First-principles data

monoclinic In4Ga4As7Sb (Pm); HSE; calculated width of the largest electronic gap close to EF 0.206 eV; calculated energy gap between occupied and unoccupied states 0.206 eV
hexagonal Ni2Mo3O8 (P63mc), point defect H_{O} (next to 2 Mo and 2 Ni), 1 in 16; HSE (remark: doubtful); net μ_spin per cell 7 Bohr magnetons
tetragonal Hf2PdSb3 (P-4m2), point defect Pt_{Pd}, 1 in 4; PET-OMat-S (machine-learned potential); substitution energy -0.3 eV
trigonal Al6P5Sb (P3m1), point defect Se_{P} (site 5 of 5), 1 in 15; WC; calculated energy gap between occupied and unoccupied states 0.000 eV
monoclinic UVMoO6 (Cm); GGA-PBEsol; mass per unit volume 7.164 g/cm3; mean nearest-neighbour distance 1.966 Å; length of lattice vector a 10.11 Å; b lattice parameter 3.746 Å; length of lattice vector c 6.855 Å; cell angle beta (conventional cell) 120.8 °
LiNbO3-type MgTiO3, (11-20) surface, 5.1 Å film; HISS; calculated Eg^dir 5.827 eV; vs experimental value: bulk MgTiO3 (R-3): band gap 3.7 eV (298 K)
SrThBr6, point defect I_{Br} (next to 2 Th) in a sheet, 1 in 24; N12 (remark: doubtful); ionization potential (IP) 6.2 eV
orthorhombic Y2Co2Ga (Cmmm), (100) surface, 7.4 Å film; HSE; calculated electronic band gap 0.0 eV
trigonal Fe2Te (P-3m1), two-dimensional (2D) nanosheet, 2 layers; rVV10; net magnetization 1.1 μB/atom
tetragonal In2BSb3 (I-4m2), (100) surface, 8.5 Å film; GGA-PBEsol; surface energy σ 0.4 J/m^2
orthorhombic Ta3GaN (Cmcm); GGA-PBEsol; enthalpy of formation -0.7 eV/atom
tetragonal Y2BiO2 (I4/mmm), point defect In_{Bi}, 20% In; TM; density of states within about 0.4 eV of the Fermi energy 0.223 states/eV per atom
cubic WAl12 (Im-3), point defect Cu_{Al}, 1 in 48; HSE; density of states within about 0.4 eV of the Fermi energy 0.308 states/eV per atom
monoclinic ZrTiSn2S8 (P2/m), point defect Cl_{S} (next to 2 Sn and 1 Ti), 1 in 16; vdW-DF; density of states within about 0.4 eV of the Fermi energy 0.168 states/eV per atom
tetragonal NbVFe2 (P4/mmm), point defect v_{V}^0, 32-atom cell, from the pure elements; SevenNet-l3i5 (machine-learned potential) (remark: doubtful: it relaxed to a cell whose proportions differ from the given one's by over 8%); formation energy 2.3 eV
monoclinic LiTiP2O7 (P21), point defect As_{P} (site 2 of 2), 1 in 8; HSE (remark: doubtful); calculated width of the largest electronic gap close to EF 2.074 eV
rhombohedral Zr2PS2 (R-3m), point defect N_{S}, 1 in 14; rVV10; density of states within about 0.4 eV of the Fermi energy 0.289 states/eV per atom
tetragonal La2ZnIn (P4/mmm), (110) surface, 8.0 Å film; vdW-DF2; work function Φ 3.6 eV
orthorhombic Rb2CuTaS4 (Fddd), point defect V_{S}^0, 32-atom cell, from the pure elements; LDA (remark: doubtful: it includes the strain energy of another functional's geometry); formation energy 4.1 eV
KNaPb2Br6 (R3), Al substituting for Pb (site 1 of 2), 1 in 6; SOGGA (remark: doubtful: the moment doesn't fit the electron count, so bands are partly filled on this k-mesh); net μ_spin per cell 0.778 Bohr magnetons; largest single-site spin moment (m_max) 0.141 Bohr magnetons
tetragonal Y2Pd3ZnSi4 (P-4m2), point defect Fe_{Pd} (5-fold site), 1 in 12; GGA-PBEsol; density of states within about 0.4 eV of the Fermi energy 0.354 states/eV per atom
tetragonal Pb2SeTe (I41/amd), (100) surface, 9.4 Å film; r²SCAN; conduction band minimum below the vacuum level 3.7 eV
hexagonal Co3Ni3Cu (P63/m); MACE-MPA-0 (machine-learned potential); enthalpy of formation 0.1 eV/atom
rhombohedral YNi4GaAl2 (R-3m), (10-10) surface, 3.5 Å film; HSE; calculated electronic band gap 0.0 eV